DFT results

amorphous SiO2, one NH3 molecule; transition-state theory on r2SCAN+rVV10 (remark: not checked against measurements; a learned potential made the glass; uncertain by an order of magnitude or more; a real film may be far more permeable; in some cells a lower path may be missing); base-10 logarithm of the dilute-gas permeability P in mol/(m s Pa) at 200 °C, median across 5 cells -18.4; base-10 logarithm of the dilute-gas permeability P in mol/(m s Pa) at 400 °C, median across 5 cells -17.5; base-10 logarithm of the dilute-gas permeability P in mol/(m s Pa) at 900 °C, median across 5 cells -16.5
porous organosilicate glass (SiCOH) with a CH3:Si ratio of 2:3 (Si27C18O45H54 model), one CH4 molecule, diffusion bottleneck in a single cell, its center 2.66 Å from the closest atom of the guest-free glass, closest contact d(H···H) = 2.25 Å; transition-state theory on r2SCAN+rVV10 (remark: not checked against measurements; the glass is a bond-switching model; one of the path's saddles is unconfirmed, so the barrier may be too low; uncertain by an order of magnitude or more; a real film may be far more permeable); decimal logarithm of the permeability P (mol m⁻¹ s⁻¹ Pa⁻¹) of that simulation cell in the dilute-gas limit at 25 °C -11.6; decimal logarithm of the permeability P (mol m⁻¹ s⁻¹ Pa⁻¹) of that simulation cell in the dilute-gas limit at 200 °C -12.1; decimal logarithm of the permeability P (mol m⁻¹ s⁻¹ Pa⁻¹) of that simulation cell in the dilute-gas limit at 400 °C -12.3